First-principles data

compound	symmetry	case	theory	calculated band gap [eV]
K₃NbSe₂Te₂(110)	Fmm2, no. 42	12.1 Å film	r²SCAN	1.69